First-principles data

| compound | symmetry | method | v<sub>t</sub> (polycrystal) [km/s] | Debye temperature Θ<sub>D</sub> from the average sound velocity [K] |
|---|---|---|---|---|
| BaBr<sub>3</sub>Fe<sub>4</sub>P<sub>3</sub>Sr | Amm2 | PET-OMat-S (machine-learned potential) | 1.844 | 216.1 |
| Sr3Zn6AsP2Sb3 | P31m | PET-OMAD-S (machine-learned potential) | 1.990 | 232.2 |